Calculated properties

We ran DFT (r2SCAN) on a Ge atom occupying an Al lattice site in AlFe3Ni4 (C2/m) (1/4 substitution) and found that its ΔE_sub is 0.78 eV.

We ran rMS-RPBEl on a Cl atom occupying a S lattice site (site 3 of 3) in Ba6PtS5 (C2/m) (1/15 substitution) (remark: doubtful: it includes the strain energy of another functional's geometry) and found that its ΔE_sub is 0.43 eV.

When a Fe atom occupying a Ni lattice site in Ag3Co4Ni (Pmm2) (1/4 substitution) is calculated with MACE-MPA-0 (machine-learned potential), the ΔE_sub is -0.15 eV.

We ran DFT (r2SCAN) on a Pt atom occupying a Pb lattice site in altaite (lead monotelluride) (1/16 substitution) (remark: doubtful) and found that its ΔE_sub is 2.34 eV.

When a W atom occupying a Nb lattice site (next to 2 As and 4 P) in As2Nb3P2Ta (P1) (1/9 substitution) is calculated with DFT (r2SCAN), the ΔE_sub is 1.50 eV.

We ran DFT-PBEsol on a Hg atom occupying an In lattice site (11-fold site) in AuIn5Sc (P4/mmm) (1/20 substitution) (remark: doubtful) and found that its ΔE_sub is -0.23 eV.

When a Pb atom occupying a Si lattice site in Ga3Pt4SiY2 (P-4m2) (1/4 substitution) is calculated with DFT-PBEsol, the ΔE_sub is 1.92 eV.

When a Ta atom occupying a Zr lattice site in Ag2Au2Mg2ScZr (P-4m2) (1/4 substitution) is calculated with DFT (r2SCAN), the ΔE_sub is 1.66 eV.

We ran rVV10 on a Ti atom occupying a Nb lattice site in NbO5V (C2/m) (1/6 substitution) and found that its ΔE_sub is 1.45 eV.

We ran PET-MAD-S 1.6 (machine-learned potential) on a Sn atom occupying a Sb lattice site (site 3 of 4) in AlAs2In3Sb2 (Cm) (1/8 substitution) and found that its ΔE_sub is 1.03 eV.

When a Ga atom occupying a Ge lattice site (next to 2 Ge, 7 Si, 3 Ti and 2 Zr) in Ge3Si5Ti3Zr (P2) (1/9 substitution) is calculated with PET-OMAD-S (machine-learned potential), the ΔE_sub is 0.31 eV.

We ran r²SCAN+rVV10 on F substituting for O (site 3 of 3) in Sc3NO3 (P21/m) (1 in 12) (remark: doubtful) and found that its ΔE_sub is 0.64 eV.

We ran DFT (LDA) on a P atom occupying an As lattice site in SC16 gallium monoarsenide (1/16 substitution) (remark: doubtful: it includes the strain energy of another functional's geometry) and found that its ΔE_sub is -0.06 eV.

When Mg substituting for As in Cu3AsS4 (P-43m) (1 in 4) is calculated with DFT-PBEsol, the ΔE_sub is -2.01 eV.

We ran DFT (LDA) on an In atom occupying a Hg lattice site (site 1 of 3) in Br2Hg5O4 (Ibam) (1/20 substitution) (remark: doubtful: it includes the strain energy of another functional's geometry) and found that its ΔE_sub is -2.34 eV.

We ran PET-OMat-S (machine-learned potential) on a Te atom occupying a Br lattice site in Br2Cl4Cs2Sn (I4/mmm) (1/8 substitution) and found that its ΔE_sub is 2.54 eV.

When a Cr atom occupying a vanadium lattice site in Si2Ta2V (P4/mbm) (1/6 substitution) is calculated with BEEF-vdW (remark: doubtful), the ΔE_sub is 0.60 eV.

We ran DFT (LDA) on a Se atom occupying a Te lattice site in BiLaTeY (R3m) (1/7 substitution) and found that its ΔE_sub is -0.61 eV.

When an Y atom occupying a Ba lattice site in tetragonal perovskite barium metatitanate (1/8 substitution) is calculated with AM05 (remark: doubtful: it includes the strain energy of another functional's geometry), the ΔE_sub is -0.41 eV.

We ran DFT (r2SCAN) on Ge substituting for Zn in stannite Cu2ZnSiTe4 (I-42m) (1 in 4) and found that its ΔE_sub is 1.89 eV.

When a Sb atom occupying a P lattice site in Au2BaP4 (Fddd) (1/16 substitution) is calculated with r²SCAN+rVV10, the ΔE_sub is 0.58 eV.

When a Mn atom occupying a Bi lattice site in trirutile-type Bi2MgO6 (1/8 substitution) is calculated with DFT (r2SCAN), the ΔE_sub is -1.00 eV.

We ran optB88-vdW on a Hg atom occupying an Ag lattice site (10-fold site) in AgO2Sr (C2/m) (1/6 substitution) (remark: doubtful: it includes the strain energy of another functional's geometry) and found that its ΔE_sub is -0.35 eV.

When a Cd atom occupying a Ca lattice site in cubic Laves phase CaRh2 (1/8 substitution) is calculated with DFT (r2SCAN) (remark: doubtful), the ΔE_sub is 1.18 eV.